DFT results

[r2SCAN] 4H-SiC, carbon-site beryllium (Be_C), 4H polytype, Be displaced from the quasi-cubic C site into a vacancy-interstitial-like configuration, q = +4: Be displacement from the ideal lattice site = 1.87 angstrom